Q: What does HISS give for an N vacancy with added F near the Al2O3/GaN(0001) interface (6.2 Å into the GaN from interface 2, the N face, (000-1), of GaN against Al2O3) (remark: one site in one model; the same calculation in HSE06 missed its lab check)?
A: The energy of the +2/0 transition level relative to the valence-band edge of GaN is 3.08 eV.

Q: What does TASK give for a Si vacancy near the interface of SiO2 on 4H-SiC(11-20) (2.3 Å into the 4H-SiC from interface 1, at a site bonded to 4 C) (remark: one site in one model; the defect moves or rebonds away from this site; its rebonding leaves an atom further out short of a bond; a broken-symmetry spin state; the same calculation in HSE06 missed its lab check)?
A: The U_eff (q = +1) is 0.85 eV and the U_eff (q = 0) is 0.52 eV.

Q: What does HSE06 on r2SCAN geometries give for a Ga atom (bonded to 4 O; 3.70 Å from the defect) at interstitial H (charge -1; as H on metal; nearest metals Ga at 1.6 Å, Zn at 1.8 Å, Zn at 3.0 Å, Ga at 3.4 Å and Ga at 3.4 Å) in amorphous Ga-Zn oxide (Ga:Zn = 2:1) (remark: such values missed their lab check; a learned potential made the glass; usually not the lowest form at this charge)?
A: The gallium-71 quadrupolar coupling C_Q is -15.3 MHz.

Task: estimate the HSE06 result for near-interfacial V_N (O added) in Si3N4/Si(001) (2.1 Å into the amorphous Si3N4 from interface 1) (remark: one site in one model; the defect moves or rebonds away from this site).
Answer: spin-only total magnetic moment of the supercell, charge state -1 0.00 μ_B, shortest interatomic distance from the O atom to a bonded neighbour, Si, charge state -1 1.632 Å and net atomic charge on the O atom from IAO population analysis, charge state -1 -0.90 e

Q: What does harmonic transition-state theory on RPBE//rev-vdW-DF2 give for the reaction Ti(NH3)CpCl3* → Ti(HCl)(NH2)CpCl2* on N/Ti-terminated TiN(100) (remark: the path's real top is probably higher; probably too high; only an estimate, as no saddle converged)?
A: The log10 of the reverse rate constant in s⁻¹ at 300 °C is 7.4.

Task: estimate the r2SCAN result for interstitial Ge (Ge_i) diffusion in Ti2CN (I4_1/amd, No. 141) (an ordered alloy).
Answer: q_Bader(Ge) at the transition state 1.11 e, transition-state germanium magnetic moment 0 μ_B, relaxation volume ΔV_rel at the transition state 22.8 Å^3, minimum Ge-N distance at the transition state 1.80 Å, minimum Ge-C distance at the transition state 1.84 Å and minimum Ge-Ti distance at the transition state 2.13 Å

Q: What does r2SCAN on HSE06 geometries give for the v_Al–Hf_Al pair in corundum (aluminium oxide) (charge -3, spin 1/2, about C1 symmetry, nucleus: Al with 6 O at 1.86 to 1.95 Å, part of the defect, 3.58 Å from the atom with the most spin) (remark: the isotropic part lacks core polarization)?
A: The ²⁷Al isotropic hyperfine coupling constant is 6.25 MHz and the ²⁷Al dipolar hyperfine coupling b (A∥ = a_iso + 2b) is 0.55 MHz.

Q: What does RPBE//rev-vdW-DF2 give for Al(CH3)3* + MoCl5* → Al(CH3)3Cl* + MoCl4* on Mo(111) (remark: this method puts whole depositions too far uphill)?
A: The ΔrE for separately adsorbed species is 0.75 eV.

Task: estimate the HSE06 on r2SCAN geometries result for a Zn atom (bonded to 4 O; 3.61 Å from the defect) at an O vacancy with one H 2.1 Å away (charge -1; as H on metal; the missing O was bonded to 1 Ga and 2 Zn; the metals nearest to the vacant site are Ga at 1.5 Å, Zn at 1.6 Å, Zn at 1.9 Å, Ga at 3.3 Å and Zn at 3.4 Å) in In-Ga-Zn oxide (amorphous, 1:1:4 metal atomic ratio) (remark: such values missed their lab check; a learned potential made the glass; it may ionize in a larger cell; metals trap two of the electrons, and in HSE06 such forms are almost never as stable as charge +1).
Answer: zinc-67 quadrupolar coupling C_Q 24.9 MHz

Q: What does PBEsol give for B1-phase GaN with Zn occupying 12.5% and Ge occupying 12.5% of cation sites (stress-free, one quasi-random Ga36Zn6Ge6N48 cell) (remark: the same calculation in r2SCAN+rVV10 missed its lab check)?
A: The energy above the wurtzite phase is 777.7 meV per formula unit.

Task: estimate the harmonic transition-state theory on r2SCAN+rVV10//rev-vdW-DF2 result for the reaction Si3H8* → SiH3SiH2* + SiH3* on Si-terminated PtSi(011) (axes b < a < c) precovered with 15.8 Si per nm² (1.58 nm² cell) (remark: the same calculation in rev-vdW-DF2 missed its lab check on clean surfaces' barriers; the surface itself rearranges; the layer rearranges into a lower form than its reference; the search may have missed a lower arrangement of the layer).
Answer: log₁₀(k_−1/s⁻¹), reverse step, per site with θ = 1 for each reacting adsorbate, T = 300 °C -9.6

Task: estimate the binary-encounter-Bethe (BEB) theory on G0W0 levels//ωB97X-D3(BJ) result for gaseous BiS (name: bismuth monosulfide) (remark: not checked against measurements).
Answer: kiz (Maxwellian, Te = 2 eV) 1e-15 m³/s, kiz (Maxwellian, Te = 3 eV) 5.7e-15 m³/s, kiz (Maxwellian, Te = 5 eV) 2.6e-14 m³/s and kiz (Maxwellian, Te = 10 eV) 1e-13 m³/s

Q: What does ωB97M-V/SMD//B3LYP-D4 give for INT2, aqueous Si–N bond cleavage of silicon nitride cluster Si(NH2)2F–N(SiH3)2 by H3PO4 with H3O⁺ (3 further explicit waters, etchant at 1 mol/L, its parts already together, associative path; at this point: adduct)?
A: The Wiberg bond order (WBO) of the silicon–nitrogen bond to the leaving group is 0.75, the charge of the central Si in Knizia's intrinsic atomic orbital scheme is 1.86 e, the charge of the departing N atom in the intrinsic atomic orbital basis is -1.35 e and the Si-O Wiberg bond order (new bond) is 0.65.

Task: estimate the r2SCAN result for La diffusing by the vacancy mechanism in zirconium disilicide (ZrSi2) (Cmcm, No. 63) (on Si's site, paired with a vacancy of Si, axes c < a < b) (remark: this method missed its lab check).
Answer: activation energy for diffusion with a frozen-in vacancy concentration -0.42 eV

Q: What does PBEsol give for intragranular diffusion of Al in bulk Ir (remark: the same calculation in r2SCAN missed its lab check)?
A: The energy of substitutional Al relative to the lowest-energy Al configuration there is 0.00 eV and the excess energy of the Al_Ir–V_Ir defect complex over the most favorable Al state there is 1.85 eV.

Q: What does r2SCAN+rVV10 give for the band of the O-H stretch of OH bonded to Si (one mode per cell) at the reacting site after the step Si-O-H* + HfCl4 → Si-O-HfCl3* + HCl (earlier: SiCl4 binds at O-H and loses Cl as HCl, then H2O replaces the grafted group's Cl with OH, releasing HCl (three times)) on hydroxylated α-cristobalite SiO2(101) (single silanols, 4.9 OH/nm²) (1.6 nm² cell) (remark: such values missed their lab check in r2SCAN+rVV10; the product may have lower forms)?
A: The vibrational frequency in the harmonic approximation is 3863 cm⁻¹, the anharmonic vibrational frequency in the Morse approximation is 3678 cm⁻¹ and the harmonic vibrational frequency upon H-to-D isotopic substitution is 2813 cm⁻¹.